First-principles data

When beta-tantalum heminitride is calculated with optPBE-vdW, the volume is 13.6 Å³/atom.